Computed values

r2SCAN+rVV10 predicts that chalcopyrite silver aluminium diselenide (I-42d, no. 122) has a magnetic moment of 0.00 μB per atom. r2SCAN predicts that LiN4PSiZn (I-4, no. 82) has a magnetic moment of 0.00 μB per atom. r2SCANh gives AuCa16O48Ti15 (P1, no. 1) (remark: the magnetic order is undecided) a magnetic moment of 0.01 μB per atom. HSE06 predicts that LaPSeSr (P4/mmm, no. 123) has a magnetic moment of 0.00 μB per atom.